diamond-cubic germanium, Al-Al pair (Al(Ge)–Al(Ge)), total spin moment of 1 μB in the -1 charge state and 0 μB in the -2 charge state
functional: HSE06
remark: the pair isn't bound at some charges; such energies were too low in their lab check
vertical PL energy, conduction band electron captured by the defect at q = -1: 0.30 eV
Franck-Condon photoionization energy for hole release from charge -1: 0.49 eV

α-cristobalite SiO2(101) surface with a single-silanol density of 4.9 nm⁻², reaction O-Ni(dmap)* + H2O → O-Ni(OH)* + Hdmap (co-reactant's ligand exchange; following O-H* + Ni(dmap)2 → O-Ni(dmap)* + Hdmap; the grafted Ni is bonded to one O of the surface; dmap = 1-dimethylamino-2-propoxo), 1.63 nm² slab cell
functional: transition-state theory on rev-vdW-DF2//r²SCAN+rVV10
remark: r2SCAN+rVV10 missed its lab check on barriers; a higher saddle may lie on the way; the products lie above the transition state; the reference surface isn't in its lowest form; the reference surface relaxed to a lower form
log10[k(100 °C)/s⁻¹], starting from the adsorbed state: 6.9
log10[k(200 °C)/s⁻¹], starting from the adsorbed state: 8.1
log10[k(300 °C)/s⁻¹], starting from the adsorbed state: 8.9
log10[k(400 °C)/s⁻¹], starting from the adsorbed state: 9.4

hydroxylated monoclinic HfO2(-111), with 2.3 terminal OH, 2.3 bridging OH and 2.3 H2O per nm², reaction O-H* + TiCl4 → O-TiCl3* + HCl (first ligand exchange), 1.31 nm² cell
functional: r²SCAN+rVV10
remark: other bonds change too
ΔZPE (adsorbed reactants → transition state): -0.06 eV
ZPE correction to the TS energy (relative to separated reactants): -0.02 eV
zero-point contribution to the reaction energy, with reactants and products each at infinite separation: -0.11 eV

ordered GeSe0.75S0.25 [P-1, #2], Rh substituting for Ge, ordered alloy, Wyckoff position 2i with 1 S and 2 Se neighbors at an average distance of 2.53 Å
functional: HSE06
remark: a lower state may be missing; a charge may not be stable
emission FWHM at room temperature for hole capture in charge state -1: 0.34 eV

interstitial O near the interface of SiO2 with the ±c faces of 4H-SiC, 5.0 Å into the amorphous SiO2 from interface 2, the C face, (000-1), of 4H-SiC against SiO2, bonded to 2 Si at charge 0, bonded to 2 Si at charge -2, Fermi level at the VBM of 4H-SiC, against O2 molecules
functional: r²SCAN
remark: one site in one model; not checked against measurements
ΔHf (q = 0): 1.37 eV

2H-aluminium nitride, Tc substituting for Al, charge -1, spin 5/2, about C3v symmetry, nucleus: Al with 4 N at 1.84 to 1.91 Å, 3.12 Å from the atom with the most spin, mean of 6 alike
functional: HSE06
²⁷Al quadrupolar coupling constant: -4.36 MHz
ηQ: 0.43
∫(ρ↑ − ρ↓) dV over the atom's Voronoi cell: 0.031 electrons
s contribution to the site's PAW-sphere spin magnetisation: 0.002 electrons
integrated p spin density inside the atomic PAW sphere: 0.004 electrons
d-projected spin magnetization within the atom's PAW sphere: 0.006 electrons

an intermediate of the gas-phase ligand exchange MoO2(acac)2 + SiH3N(CH3)2 → MoO2(N(CH3)2)(acac) + SiH3OC(CH3)(CHC(CH3)(O)), singlet, with both the old and the new bonds; acac: acetylacetonate
functional: ωB97M-V//ωB97X-D3(BJ) (ωB97X-V for some structures)
remark: not checked against measurements
enthalpy minus the summed enthalpies of the isolated reactants, all at 298 K: -10.6 kJ/mol

c-elemental silicon, Au-Sn pair (Au(Si)–Sn(Si)), global-minimum configuration found for each charge state
functional: HSE06
remark: the spin is unsure
P_min (q = 0), lowest principal value of the elastic dipole tensor Pij (P > 0 for expansion): -0.4 eV
intermediate eigenvalue of the elastic dipole tensor in charge state 0 (positive for lattice expansion): 8.8 eV
largest eigenvalue of the defect force-dipole tensor at charge 0 (positive when the defect expands the lattice): 16.9 eV

bare, unpassivated (-111) surface of the monoclinic polymorph of ZrO2, C atom (in C9H21O3Ti; bonded to 3 H and C; one of 6 alike) of reacted Ti(OiPr)4 (split into C9H21O3Ti (on O and Zr) and C3H7O (on Zr)), surface coverage 0.56 nm⁻²
functional: HSE06 ΔSCF on r²SCAN+rVV10 geometries
remark: not checked against measurements; other products may be lower
core-level C 1s binding-energy shift (relative to C bonded to 3 H and C in gaseous Ti(OiPr)4): -0.15 eV

HfSiO4 (hafnium(IV) silicate) [I41/amd, #141], F-Ti pair (F(O)–Ti(Hf)), charge +1, atom: Ti with 7 O at 1.94 to 2.27 Å, part of the defect
functional: PBEsol ΔSCF on r²SCAN geometries
remark: such values missed their lab check, which had only other elements; less sure, as charge may have moved towards the hole
Ti 2p BE shift referenced to the titanium-on-hafnium defect with charge 0: 0.41 eV

amorphous Ga-Zn-O with Ga:Zn = 1:2, Ga atom (bonded to 5 O at 1.81 to 2.08 Å), melt-quench model no. 5, without defects
functional: HSE06 on r²SCAN geometries
remark: such values missed their lab check; a learned potential made the glass
C_Q(⁷¹Ga): -24.7 MHz

CH3OH* dissociation into CH2OH* + H* on the Rh(111) surface at an acac coverage of 1.3 nm⁻², 1.57 nm² cell, acac: acetylacetonate
functional: optB88-vdW//rev-vdW-DF2
remark: the same calculation in rev-vdW-DF2 missed its lab check on clean surfaces' barriers; any barrier to entering the layer is left out
apparent activation barrier, referenced to the gas-phase reactant: -0.15 eV

clean ZrN(100) surface after uptake of 4.8 H atoms/nm², reaction H(g) → H(surface), lateral cell area of 0.84 nm²
functional: RPBE//r²SCAN+rVV10
remark: not checked against measurements; a rebuilt layer, which a real surface needn't reach
average reaction energy from zero to this coverage: -2.17 eV

GaN(1-100)–SiO2 interface structure, Ga atom (bonded to 3 N at 1.97 to 2.07 Å and 1 Ga at 2.65 Å; 1.9 Å from the defect's centre; 4.5 Å into the GaN from the interface) (the lower in binding energy of 2 such) at an N vacancy (charge -1; 3.4 Å into the GaN from the interface) in a stack
functional: r²SCAN ΔSCF on HSE06 geometries
remark: atoms' shifts narrowly missed their lab check; one small model of the interface
Ga 2p core-level shift (CLS) referenced to the same atom in the defect-free cell: -0.95 eV

H-covered AlN(0001), neutral P atom on N's site, three-quarter H coverage of the outermost atoms, 1.00 nm² cell
functional: rev-vdW-DF2//r²SCAN+rVV10
remark: r2SCAN+rVV10 missed its lab check; includes a rearrangement of the surface
segregation energy from the sixth atomic layer to the second atomic layer (negative if favourable): -1.99 eV

A-lanthanum sesquioxide, N-N pair (N(O)–N(O)), charge -1, spin 1/2, on the O site with 6 La at a mean 2.73 Å and the O site with 4 La at a mean 2.39 Å, about Cs symmetry, nucleus: N with 4 La at 2.34 to 2.39 Å, part of the defect, 3.12 Å from the atom with the most spin
functional: HSE06
remark: this charge is never the stable one
¹⁴N A-tensor eigenvalue of smallest magnitude: 0.08 MHz
¹⁴N HFC principal value Aii (second largest in magnitude): 0.11 MHz
A(¹⁴N) principal value (largest in magnitude): 8.75 MHz
core contribution to A_iso(¹⁴N): -2.95 MHz

amorphous In-Ga-O with In:Ga = 3:1, metal with a share of the trapped electrons at interstitial H (charge -1; with two electrons trapped on metals)
functional: HSE06 on r²SCAN geometries
remark: such values missed their lab check, which had only other elements; a learned potential made the glass; most sites may ionize in a larger cell; some sites aren't minima in HSE06; most sites include a lasting rearrangement of the glass; most sites are probably less stable than at charge +1
mean absolute ¹¹⁵In NQCC (C_Q) for the 13 sites with 5 O in the first coordination shell: 217 MHz

amorphous In-Zn-O with In:Zn = 1:2, Zn atom (bonded to 4 O; 3.47 Å from the defect) at an O vacancy with one H 2.4 Å away (charge -1; as H on metal; the missing O was bonded to 2 In and 2 Zn; the metals nearest to the vacant site are In at 1.8 Å, Zn at 2.2 Å, In at 2.4 Å, Zn at 2.4 Å and Zn at 3.5 Å)
functional: r²SCAN
remark: such values missed their lab check; a learned potential made the glass; it may ionize in a larger cell; metals trap two of the electrons, and in HSE06 such forms are almost never as stable as charge +1
nuclear quadrupole coupling constant C_Q of ⁶⁷Zn: -22.2 MHz
asymmetry parameter η of the electric field gradient tensor: 0.70

sp²-hybridized amorphous BN, reaction B-N + HCl → B-Cl + H-N of one molecule with one B-N bond, for one 1.45 Å B–N bond chosen for its low-energy transition state, attacked B coordinated by 3 N, leaving N by 3 B, B–N–B angles 112° and 115° to that bond
functional: r²SCAN+rVV10
remark: this method missed its lab check on reaction energies; the glass is a bond-switching model; the molecule falls apart with next to no barrier; the attacked bond doesn't fully break
Gibbs free energy of reaction at 25 °C with each gas at 1 bar: -0.40 eV
Gibbs free energy of reaction at 400 °C with each gas at 1 bar: 0.21 eV
Gibbs free energy of reaction at 900 °C with each gas at 1 bar: 1.00 eV

ScCp3 adsorbed on Sc/Si-terminated ScSi(010) (axes c < a < b)
functional: rev-vdW-DF2
remark: an adsorbate's ring lies on the surface, and has nearly left its metal
ΔZPE of adsorption: -0.08 eV
net adsorbate charge (Bader partitioning of the electron density): -1.03 e

fourth transition state in the aqueous cleavage of the Ti-N bond of Ti(NH2)3-NHTi(NH2)3 (a cluster model of a nitrogen-rich nitride of Ti) by H2O2 (keeping its O-O bond), 3 further explicit waters, etchant at 1 mol/L, a path on which the metal first binds the new group; at this point: Ti-N breaks
functional: B3LYP-D4/C-PCM
length of the Ti–N bond to the leaving group: 3.451 Å
magnitude of the imaginary vibrational frequency: 34 cm-1

Nb_4 cluster on the clean GaAs(110) surface, lowest-lying isomer found, unreacted with the support
functional: HSE06+D3(BJ)//r²SCAN+rVV10
remark: the same calculation in r2SCAN+rVV10 missed its lab check; a much lower form counts as reacted only by a slightly stretched bond; a larger cell may hold a lower, longer shape; rests on an intact structure that is metastable against reacting with the surface; the flat form isn't level
binding energy per atom relative to isolated adatoms (positive = bound): 0.82 eV
per-atom atomization energy of the supported cluster, to free atoms and the bare surface: 5.25 eV
fragmentation energy into adsorbed clusters of 2 and 2 atoms: 1.53 eV

crystalline InGaZnO4 (R3m) at a substitutional Mn doping level of 1.4×10²¹/cm³ (In-site fraction 11.1%), Ga and Zn on separate crystal planes, periodically arranged neutral dopants, cell fixed to the undoped r2SCAN one, spin-orbit interaction omitted
functional: r²SCAN
remark: not checked against measurements
scattering potential of the dopant for conduction electrons (product of cell volume and r.m.s. matrix element, wave vector change 0.73 Å⁻¹, 1.51 eV from the band edge): 28 eV Å³

amorphous indium gallium zinc oxide with an atomic ratio of In:Ga:Zn = 3:1:1, O atom (bonded to 3 In; 3.69 Å from the defect) at an O vacancy (charge 0; the missing O was bonded to 2 In and 2 Zn; nearest metals Zn at 1.5 Å, In at 1.9 Å, In at 2.3 Å, Zn at 2.3 Å and Zn at 3.5 Å)
functional: LAK on r²SCAN geometries
remark: such values missed their lab check; a learned potential made the glass; it may ionize in a larger cell
NQCC C_Q for ¹⁷O: 4.68 MHz